Computed values

When a sheet of monoclinic HfTiS$_{4}$ (P2/m) (thickness 1 layer) is calculated with DFT (LDA), the electron affinity (EA) is 5.90 eV. We ran SevenNet-l3i5 (machine-learned potential) on orthorhombic In$_{3}$Al$_{2}$As$_{2}$Sb$_{3}$ (Imm2) (remark: without LO-TO splitting) and found that its top zone-centre optical mode is 302 1/cm. We ran DFT (PBE) on CsPbCl2F (Cmmm) and found that its average volume per atom is 32.6 Å^3/atom. When a sheet of 3R-MoSSe (thickness 1 layer) is calculated with r2SCAN+D3(BJ), the cleavage energy is 0.46 J/m².